Calculated properties

* delafossite CuCoO2 (space group R-3m), temperature: 300: r2SCAN+U largest eigenvalue of κ_lat (r2SCAN+U, phonon BTE, T = 300 K) 119.75 W/(m K), κ_l,avg (300 K, isotopically pure, BTE, r²SCAN+U) 120.86 W/(m K), 4-phonon to total scattering rate ratio τ_4ph⁻¹/τ_tot⁻¹ for heat-carrying modes (phonon BTE, r2SCAN+U, 300 K) 11.4 %, Λ_50 (r2SCAN+U phonon BTE, 300 K) 141.9 nm, lattice thermal conductivity along the a axis at room temperature from the Boltzmann transport equation with r2SCAN+U 119.75 W/(m K), r2SCAN+U phonon thermal conductivity in the b direction at room temperature from the Boltzmann transport equation 119.75 W/(m K)
* LiCrO2 (space group Fd-3m), temperature: 300, grain: 20: r2SCAN+U (remark: without scattering by spins) largest eigenvalue of κ_lat (r2SCAN+U, phonon BTE, T = 300 K) 13.40 W/(m K), κ_l,avg (300 K, isotopically pure, BTE, r²SCAN+U) 13.53 W/(m K), lattice thermal conductivity along the a axis at room temperature from the Boltzmann transport equation with r2SCAN+U 13.40 W/(m K), r2SCAN+U phonon thermal conductivity in the b direction at room temperature from the Boltzmann transport equation 13.40 W/(m K), c-axis lattice thermal conductivity at room temperature from the Boltzmann transport equation with r2SCAN+U 13.40 W/(m K)
* NiRu(BO3)2 (space group R-3), temperature: 300: r2SCAN+U (remark: without scattering by spins) largest eigenvalue of κ_lat (r2SCAN+U, phonon BTE, T = 300 K) 19.86 W/(m K), κ_l,avg (300 K, isotopically pure, BTE, r²SCAN+U) 18.58 W/(m K), lattice thermal conductivity along the a axis at room temperature from the Boltzmann transport equation with r2SCAN+U 19.86 W/(m K), r2SCAN+U phonon thermal conductivity in the b direction at room temperature from the Boltzmann transport equation 19.86 W/(m K), c-axis lattice thermal conductivity at room temperature from the Boltzmann transport equation with r2SCAN+U 14.61 W/(m K)
* TlCoPO4 (space group P21), temperature: 300: r2SCAN+U (remark: without scattering by spins) largest eigenvalue of κ_lat (r2SCAN+U, phonon BTE, T = 300 K) 0.71 W/(m K), κ_l,avg (300 K, isotopically pure, BTE, r²SCAN+U) 0.60 W/(m K), lattice thermal conductivity along the a axis at room temperature from the Boltzmann transport equation with r2SCAN+U 0.52 W/(m K), r2SCAN+U phonon thermal conductivity in the b direction at room temperature from the Boltzmann transport equation 0.71 W/(m K), c-axis lattice thermal conductivity at room temperature from the Boltzmann transport equation with r2SCAN+U 0.57 W/(m K)
* CaThV2O8 (space group I-4), temperature: 300: r2SCAN+U largest eigenvalue of κ_lat (r2SCAN+U, phonon BTE, T = 300 K) 4.40 W/(m K), κ_l,avg (300 K, isotopically pure, BTE, r²SCAN+U) 4.07 W/(m K), 4-phonon to total scattering rate ratio τ_4ph⁻¹/τ_tot⁻¹ for heat-carrying modes (phonon BTE, r2SCAN+U, 300 K) 3.5 %, Λ_50 (r2SCAN+U phonon BTE, 300 K) 28.5 nm, lattice thermal conductivity along the a axis at room temperature from the Boltzmann transport equation with r2SCAN+U 4.40 W/(m K), r2SCAN+U phonon thermal conductivity in the b direction at room temperature from the Boltzmann transport equation 4.40 W/(m K)
* TiW3O8 (space group Pm), temperature: 300, grain: 50: r2SCAN+U largest eigenvalue of κ_lat (r2SCAN+U, phonon BTE, T = 300 K) 9.90 W/(m K), κ_l,avg (300 K, isotopically pure, BTE, r²SCAN+U) 8.81 W/(m K), 4-phonon to total scattering rate ratio τ_4ph⁻¹/τ_tot⁻¹ for heat-carrying modes (phonon BTE, r2SCAN+U, 300 K) 4.3 %, Λ_50 (r2SCAN+U phonon BTE, 300 K) 104.6 nm, lattice thermal conductivity along the a axis at room temperature from the Boltzmann transport equation with r2SCAN+U 9.90 W/(m K), r2SCAN+U phonon thermal conductivity in the b direction at room temperature from the Boltzmann transport equation 9.44 W/(m K)
* CuGa2O4 (space group I41/amd), temperature: 300: r2SCAN+U (remark: without scattering by spins) largest eigenvalue of κ_lat (r2SCAN+U, phonon BTE, T = 300 K) 3.80 W/(m K), κ_l,avg (300 K, isotopically pure, BTE, r²SCAN+U) 3.55 W/(m K), lattice thermal conductivity along the a axis at room temperature from the Boltzmann transport equation with r2SCAN+U 3.80 W/(m K), r2SCAN+U phonon thermal conductivity in the b direction at room temperature from the Boltzmann transport equation 3.80 W/(m K), c-axis lattice thermal conductivity at room temperature from the Boltzmann transport equation with r2SCAN+U 3.02 W/(m K)
* LiMoOF4 (space group P4/n), temperature: 300: r2SCAN+U+rVV10 (remark: without scattering by spins) largest eigenvalue of κ_lat (r2SCAN+U, phonon BTE, T = 300 K) 4.00 W/(m K), κ_l,avg (300 K, isotopically pure, BTE, r²SCAN+U) 2.59 W/(m K), lattice thermal conductivity along the a axis at room temperature from the Boltzmann transport equation with r2SCAN+U 1.85 W/(m K), r2SCAN+U phonon thermal conductivity in the b direction at room temperature from the Boltzmann transport equation 1.85 W/(m K), c-axis lattice thermal conductivity at room temperature from the Boltzmann transport equation with r2SCAN+U 4.00 W/(m K)
* Ni4VO5 (space group I4/m), temperature: 300: r2SCAN+U (remark: without scattering by spins) largest eigenvalue of κ_lat (r2SCAN+U, phonon BTE, T = 300 K) 21.45 W/(m K), κ_l,avg (300 K, isotopically pure, BTE, r²SCAN+U) 21.75 W/(m K), lattice thermal conductivity along the a axis at room temperature from the Boltzmann transport equation with r2SCAN+U 21.22 W/(m K), r2SCAN+U phonon thermal conductivity in the b direction at room temperature from the Boltzmann transport equation 21.22 W/(m K), c-axis lattice thermal conductivity at room temperature from the Boltzmann transport equation with r2SCAN+U 21.45 W/(m K)
* NaCuO2 (space group Cmcm), temperature: 300: r2SCAN+U largest eigenvalue of κ_lat (r2SCAN+U, phonon BTE, T = 300 K) 16.44 W/(m K), κ_l,avg (300 K, isotopically pure, BTE, r²SCAN+U) 8.42 W/(m K), 4-phonon to total scattering rate ratio τ_4ph⁻¹/τ_tot⁻¹ for heat-carrying modes (phonon BTE, r2SCAN+U, 300 K) 15.8 %, Λ_50 (r2SCAN+U phonon BTE, 300 K) 9.1 nm, lattice thermal conductivity along the a axis at room temperature from the Boltzmann transport equation with r2SCAN+U 3.96 W/(m K), r2SCAN+U phonon thermal conductivity in the b direction at room temperature from the Boltzmann transport equation 4.65 W/(m K)
* MgVSiO4 (space group Imma), temperature: 300: r2SCAN+U (remark: without scattering by spins) largest eigenvalue of κ_lat (r2SCAN+U, phonon BTE, T = 300 K) 28.49 W/(m K), κ_l,avg (300 K, isotopically pure, BTE, r²SCAN+U) 27.28 W/(m K), lattice thermal conductivity along the a axis at room temperature from the Boltzmann transport equation with r2SCAN+U 28.44 W/(m K), r2SCAN+U phonon thermal conductivity in the b direction at room temperature from the Boltzmann transport equation 28.49 W/(m K), c-axis lattice thermal conductivity at room temperature from the Boltzmann transport equation with r2SCAN+U 23.46 W/(m K)
* LuMoO4 (space group C2/c), temperature: 300: r2SCAN+U (remark: without scattering by spins) largest eigenvalue of κ_lat (r2SCAN+U, phonon BTE, T = 300 K) 6.54 W/(m K), κ_l,avg (300 K, isotopically pure, BTE, r²SCAN+U) 5.96 W/(m K), lattice thermal conductivity along the a axis at room temperature from the Boltzmann transport equation with r2SCAN+U 6.50 W/(m K), r2SCAN+U phonon thermal conductivity in the b direction at room temperature from the Boltzmann transport equation 4.82 W/(m K), c-axis lattice thermal conductivity at room temperature from the Boltzmann transport equation with r2SCAN+U 6.46 W/(m K)
* MgNiO2 (space group R-3m), temperature: 300: r2SCAN+U (remark: without scattering by spins) largest eigenvalue of κ_lat (r2SCAN+U, phonon BTE, T = 300 K) 27.37 W/(m K), κ_l,avg (300 K, isotopically pure, BTE, r²SCAN+U) 27.37 W/(m K), lattice thermal conductivity along the a axis at room temperature from the Boltzmann transport equation with r2SCAN+U 27.37 W/(m K), r2SCAN+U phonon thermal conductivity in the b direction at room temperature from the Boltzmann transport equation 27.37 W/(m K), c-axis lattice thermal conductivity at room temperature from the Boltzmann transport equation with r2SCAN+U 22.67 W/(m K)
* Ti5V2O13 (space group P-1), temperature: 300: r2SCAN+U (remark: without scattering by spins) largest eigenvalue of κ_lat (r2SCAN+U, phonon BTE, T = 300 K) 4.78 W/(m K), κ_l,avg (300 K, isotopically pure, BTE, r²SCAN+U) 4.05 W/(m K), lattice thermal conductivity along the a axis at room temperature from the Boltzmann transport equation with r2SCAN+U 4.46 W/(m K), r2SCAN+U phonon thermal conductivity in the b direction at room temperature from the Boltzmann transport equation 3.76 W/(m K), c-axis lattice thermal conductivity at room temperature from the Boltzmann transport equation with r2SCAN+U 3.68 W/(m K)
* Sr4Mn3O10 (space group Cmce), temperature: 300: r2SCAN+U (remark: without scattering by spins) largest eigenvalue of κ_lat (r2SCAN+U, phonon BTE, T = 300 K) 2.46 W/(m K), κ_l,avg (300 K, isotopically pure, BTE, r²SCAN+U) 1.90 W/(m K), lattice thermal conductivity along the a axis at room temperature from the Boltzmann transport equation with r2SCAN+U 2.46 W/(m K), r2SCAN+U phonon thermal conductivity in the b direction at room temperature from the Boltzmann transport equation 1.27 W/(m K), c-axis lattice thermal conductivity at room temperature from the Boltzmann transport equation with r2SCAN+U 1.96 W/(m K)
* Cd2NiO4 (space group P4122), temperature: 300: r2SCAN+U largest eigenvalue of κ_lat (r2SCAN+U, phonon BTE, T = 300 K) 4.46 W/(m K), κ_l,avg (300 K, isotopically pure, BTE, r²SCAN+U) 4.20 W/(m K), 4-phonon to total scattering rate ratio τ_4ph⁻¹/τ_tot⁻¹ for heat-carrying modes (phonon BTE, r2SCAN+U, 300 K) 8.3 %, Λ_50 (r2SCAN+U phonon BTE, 300 K) 71.3 nm, lattice thermal conductivity along the a axis at room temperature from the Boltzmann transport equation with r2SCAN+U 4.01 W/(m K), r2SCAN+U phonon thermal conductivity in the b direction at room temperature from the Boltzmann transport equation 4.01 W/(m K)
* InMo(BO3)2 (space group R-3), temperature: 300: r2SCAN+U (remark: without scattering by spins) largest eigenvalue of κ_lat (r2SCAN+U, phonon BTE, T = 300 K) 21.77 W/(m K), κ_l,avg (300 K, isotopically pure, BTE, r²SCAN+U) 21.17 W/(m K), lattice thermal conductivity along the a axis at room temperature from the Boltzmann transport equation with r2SCAN+U 21.77 W/(m K), r2SCAN+U phonon thermal conductivity in the b direction at room temperature from the Boltzmann transport equation 21.77 W/(m K), c-axis lattice thermal conductivity at room temperature from the Boltzmann transport equation with r2SCAN+U 18.23 W/(m K)
* Cu2Ta2Nb2O11 (space group C2/c), temperature: 300: r2SCAN+U largest eigenvalue of κ_lat (r2SCAN+U, phonon BTE, T = 300 K) 3.19 W/(m K), κ_l,avg (300 K, isotopically pure, BTE, r²SCAN+U) 2.40 W/(m K), 4-phonon to total scattering rate ratio τ_4ph⁻¹/τ_tot⁻¹ for heat-carrying modes (phonon BTE, r2SCAN+U, 300 K) 16.4 %, Λ_50 (r2SCAN+U phonon BTE, 300 K) 6.8 nm, lattice thermal conductivity along the a axis at room temperature from the Boltzmann transport equation with r2SCAN+U 2.07 W/(m K), r2SCAN+U phonon thermal conductivity in the b direction at room temperature from the Boltzmann transport equation 1.92 W/(m K)
* CaCo5O10 (space group C2/c), temperature: 300: r2SCAN+U (remark: without scattering by spins) largest eigenvalue of κ_lat (r2SCAN+U, phonon BTE, T = 300 K) 41.22 W/(m K), κ_l,avg (300 K, isotopically pure, BTE, r²SCAN+U) 24.75 W/(m K), lattice thermal conductivity along the a axis at room temperature from the Boltzmann transport equation with r2SCAN+U 8.30 W/(m K), r2SCAN+U phonon thermal conductivity in the b direction at room temperature from the Boltzmann transport equation 30.49 W/(m K), c-axis lattice thermal conductivity at room temperature from the Boltzmann transport equation with r2SCAN+U 41.22 W/(m K)
* Mg4NiO5 (space group R-3m), temperature: 300: r2SCAN+U (remark: without scattering by spins) largest eigenvalue of κ_lat (r2SCAN+U, phonon BTE, T = 300 K) 28.13 W/(m K), κ_l,avg (300 K, isotopically pure, BTE, r²SCAN+U) 25.92 W/(m K), lattice thermal conductivity along the a axis at room temperature from the Boltzmann transport equation with r2SCAN+U 28.13 W/(m K), r2SCAN+U phonon thermal conductivity in the b direction at room temperature from the Boltzmann transport equation 28.13 W/(m K), c-axis lattice thermal conductivity at room temperature from the Boltzmann transport equation with r2SCAN+U 15.60 W/(m K)
* Pt2TiO6 (space group P42/mnm), temperature: 300: r2SCAN+U largest eigenvalue of κ_lat (r2SCAN+U, phonon BTE, T = 300 K) 36.34 W/(m K), κ_l,avg (300 K, isotopically pure, BTE, r²SCAN+U) 30.26 W/(m K), 4-phonon to total scattering rate ratio τ_4ph⁻¹/τ_tot⁻¹ for heat-carrying modes (phonon BTE, r2SCAN+U, 300 K) 3.5 %, Λ_50 (r2SCAN+U phonon BTE, 300 K) 85.5 nm, lattice thermal conductivity along the a axis at room temperature from the Boltzmann transport equation with r2SCAN+U 26.68 W/(m K), r2SCAN+U phonon thermal conductivity in the b direction at room temperature from the Boltzmann transport equation 26.68 W/(m K)
* Mg3VO4 (space group Pm-3m), temperature: 300, grain: 20: r2SCAN+U (remark: without scattering by spins) largest eigenvalue of κ_lat (r2SCAN+U, phonon BTE, T = 300 K) 44.81 W/(m K), κ_l,avg (300 K, isotopically pure, BTE, r²SCAN+U) 47.10 W/(m K), lattice thermal conductivity along the a axis at room temperature from the Boltzmann transport equation with r2SCAN+U 44.81 W/(m K), r2SCAN+U phonon thermal conductivity in the b direction at room temperature from the Boltzmann transport equation 44.81 W/(m K), c-axis lattice thermal conductivity at room temperature from the Boltzmann transport equation with r2SCAN+U 44.81 W/(m K)
* MgRh2TiO6 (space group R3), temperature: 300: r2SCAN+U largest eigenvalue of κ_lat (r2SCAN+U, phonon BTE, T = 300 K) 22.15 W/(m K), κ_l,avg (300 K, isotopically pure, BTE, r²SCAN+U) 19.69 W/(m K), 4-phonon to total scattering rate ratio τ_4ph⁻¹/τ_tot⁻¹ for heat-carrying modes (phonon BTE, r2SCAN+U, 300 K) 3.0 %, Λ_50 (r2SCAN+U phonon BTE, 300 K) 72.9 nm, lattice thermal conductivity along the a axis at room temperature from the Boltzmann transport equation with r2SCAN+U 18.31 W/(m K), r2SCAN+U phonon thermal conductivity in the b direction at room temperature from the Boltzmann transport equation 18.31 W/(m K)
* KNaNi2O4 (space group P1), temperature: 300: r2SCAN+U (remark: without scattering by spins) largest eigenvalue of κ_lat (r2SCAN+U, phonon BTE, T = 300 K) 4.89 W/(m K), κ_l,avg (300 K, isotopically pure, BTE, r²SCAN+U) 2.48 W/(m K), lattice thermal conductivity along the a axis at room temperature from the Boltzmann transport equation with r2SCAN+U 1.32 W/(m K), r2SCAN+U phonon thermal conductivity in the b direction at room temperature from the Boltzmann transport equation 1.36 W/(m K), c-axis lattice thermal conductivity at room temperature from the Boltzmann transport equation with r2SCAN+U 4.89 W/(m K)